ThLaB2C2 (P2_1/m), (11-1)-oriented surface by r²SCAN → surface energy 0.88 J/m2
CdCs (R-3m) by r2SCAN+rVV10 → volume 56.1 Å³/atom